First-principles data

Y3Mg2Ir2PdZn (space group Amm2) by r²SCAN => reflectivity (450 nm) 55 %, reflectivity (550 nm) 54 %, reflectivity (633 nm) 60 %, reflectivity (650 nm) 62 %
Hf3Co4Zn (space group R-3m) by r²SCAN => calculated energy gap including spin-orbit interaction 0.00 eV
KPO3 (space group Pnma) by r²SCAN shifted to the HSE06 gap => index of refraction for a-polarized light (589 nm) 1.50, refractive index along the b axis at 589 nm 1.53, refractive index at 589 nm for light polarized along c 1.51; vs measured: KPO3 (phase not stated): refractive index = 1.465 (at 589 nm, in the basal plane), refractive index = 1.483 (at 589 nm, along c)
FeP5O15 (space group P2_1/m) by r²SCAN+U+rVV10 => hole effective mass along [010] 3.4 mₑ, hole eff. mass (2° from a) 4.1 mₑ, mh* (2° from c*) 37 mₑ